Simulation summary

HSE06, with a core hole and no reference gives monoclinic Fe2Sb4O(CO2)4F24 (C2) (element: O) an average O 1s core-electron binding energy (CEBE) computed with a core hole in HSE06 of 529.17 eV.
HSE06, with a core hole and no reference gives BiCu2O2(PO4) (Pnma) (element: O) an average O 1s core-electron binding energy (CEBE) computed with a core hole in HSE06 of 527.64 eV.